crystal, space group, case, functional, remark, result
C-type yttrium oxide, -, "V_O-F_O complex, charge 0, spin 1/2, about C1 symmetry, nucleus: Y with 4 O at 2.22 to 2.35 Å and 1 F at 2.58 Å, with the most spin", DD-PBE0 on HSE06 geometries, -, local spin population from Voronoi analysis 0.299 electrons
Si (silicon), -, "Bi_Si-Au_Si complex, charge +1, spin 3/2, about C3v symmetry, nucleus: Si with 4 Si at 2.34 to 2.36 Å, 3.91 Å from the atom with the most spin, mean of 6 alike", DD-PBE0 on HSE06 geometries, the ground state is unsure, local spin population from Voronoi analysis 0.039 electrons
GaAs (gallium arsenide), -, "H_i-B_Ga complex, charge 0, spin 1/2, about C3v symmetry, nucleus: Ga with 4 As at 2.44 to 2.46 Å, 5.95 Å from the atom with the most spin, mean of 3 alike", HSE06, -, local spin population from Voronoi analysis 0.013 electrons; net s-electron spin within the atom's projector augmented-wave sphere 0.003 electrons; p contribution to the site's PAW-sphere spin magnetisation 0.008 electrons; d-projected spin magnetization within the atom's PAW sphere 0.001 electrons
rutile (titanium dioxide), -, "Pd_Ti defect, charge -2, spin 1, about D2h symmetry, nucleus: Ti with 6 O at 1.86 to 2.00 Å, 3.57 Å from the atom with the most spin, mean of 4 alike", HSE06, -, local spin population from Voronoi analysis 0.024 electrons; p contribution to the site's PAW-sphere spin magnetisation 0.001 electrons; d-projected spin magnetization within the atom's PAW sphere 0.025 electrons
monoclinic zirconia, P21/c, "Ta_Zr-N_O complex, charge -1, spin 1/2, on the O site with 4 Zr at a mean 2.21 Å, about C1 symmetry, nucleus: Zr with 7 O at 2.05 to 2.29 Å, 3.48 Å from the atom with the most spin", r2SCAN on HSE06 geometries, -, local spin population from Voronoi analysis 0.011 electrons
ZnO (zinc oxide), -, "vanadium incorporated on the Zn sublattice, charge +1, spin 1, about C3v symmetry, nucleus: V with 4 O at 1.91 to 1.92 Å, part of the defect and with the most spin", HSE06, -, local spin population from Voronoi analysis 1.848 electrons; net s-electron spin within the atom's projector augmented-wave sphere 0.012 electrons; p contribution to the site's PAW-sphere spin magnetisation 0.009 electrons; d-projected spin magnetization within the atom's PAW sphere 1.820 electrons
4H-silicon carbide, -, "vanadium incorporated on the Si sublattice complexed with F incorporated on the C sublattice, 4H polytype, charge +3, spin 1/2, on the quasi-cubic site of C and the quasi-cubic site of Si, about C1 symmetry, nucleus: Si with 4 C at 1.85 to 1.95 Å and 1 V at 2.58 Å, 2.58 Å from the atom with the most spin", HSE06, -, local spin population from Voronoi analysis 0.007 electrons; net s-electron spin within the atom's projector augmented-wave sphere 0.001 electrons; p contribution to the site's PAW-sphere spin magnetisation -0.001 electrons; d-projected spin magnetization within the atom's PAW sphere 0.003 electrons
rutile tin dioxide, -, "Zn_Sn-F_O complex, charge 0, spin 1/2, about Cs symmetry, nucleus: Sn with 6 O at 2.06 to 2.07 Å, 4.81 Å from the atom with the most spin, mean of 2 alike", DD-PBE0 on HSE06 geometries, -, local spin population from Voronoi analysis 0.000 electrons
diamond (carbon), -, "S_C-Al_C complex, charge 0, spin 1/2, about Cs symmetry, nucleus: C with 3 C at 1.48 to 1.55 Å and 1 S at 1.71 Å, 1.71 Å from the atom with the most spin, mean of 2 alike", r2SCAN on HSE06 geometries, -, local spin population from Voronoi analysis 0.175 electrons
HfO2, Pca21, "Mg on Hf's site next to Sc on Hf's site, charge 0, spin 1/2, about C1 symmetry, nucleus: Hf with 7 O at 2.07 to 2.23 Å, 2.12 Å from the atom with the most spin", DD-PBE0 on HSE06 geometries, "a lower, rearranged state exists; the electron may be partly the host's own", local spin population from Voronoi analysis -0.012 electrons
HfZrO4 (HZO), Pc, "Ag_Hf defect, polar orthorhombic phase, Hf and Zr in alternate (001) planes, charge -2, spin 1/2, about C1 symmetry, nucleus: Ag with 5 O at 2.10 to 2.43 Å, part of the defect and with the most spin", HSE06, -, local spin population from Voronoi analysis 0.532 electrons; net s-electron spin within the atom's projector augmented-wave sphere -0.005 electrons; p contribution to the site's PAW-sphere spin magnetisation -0.003 electrons; d-projected spin magnetization within the atom's PAW sphere 0.549 electrons
hexagonal La2O3, P-3m1, "N on O's site next to Sr on La's site, charge +3, spin 1/2, on the O site with 4 La at a mean 2.39 Å, about C1 symmetry, nucleus: Sr with 7 O at 2.42 to 2.86 Å and 1 N at 2.66 Å, part of the defect, 2.66 Å from the atom with the most spin", DD-PBE0 on HSE06 geometries, -, local spin population from Voronoi analysis 0.000 electrons
c-indium oxide, -, "N_O-N_O complex, charge +2, spin 1, about C2 symmetry, nucleus: In with 6 O at 2.12 to 2.23 Å, 4.83 Å from the atom with the most spin, mean of 2 alike", PBEsol on HSE06 geometries, -, local spin population from Voronoi analysis 0.002 electrons
wurtzite GaN, P63mc, "In on Ga's site next to Mn on Ga's site, charge 0, spin 2, about Cs symmetry, nucleus: Mn with 4 N at 1.92 to 2.03 Å, part of the defect and with the most spin", PBEsol on HSE06 geometries, -, local spin population from Voronoi analysis 3.530 electrons
wurtzite AlN, P63mc, "Si on Al's site next to Ti on Al's site, charge +1, spin 1/2, about C1 symmetry, nucleus: Si with 4 N at 1.75 to 1.78 Å, part of the defect, 3.19 Å from the atom with the most spin", PBEsol on HSE06 geometries, -, local spin population from Voronoi analysis 0.011 electrons
tetragonal strontium titanate, -, "Rh_Ti defect, charge 0, spin 1/2, about C1 symmetry, nucleus: Rh with 6 O at 1.93 to 2.01 Å, part of the defect and with the most spin", HSE06, some of the distortion may be the host's own, local spin population from Voronoi analysis 0.662 electrons; net s-electron spin within the atom's projector augmented-wave sphere 0.002 electrons; p contribution to the site's PAW-sphere spin magnetisation 0.001 electrons; d-projected spin magnetization within the atom's PAW sphere 0.657 electrons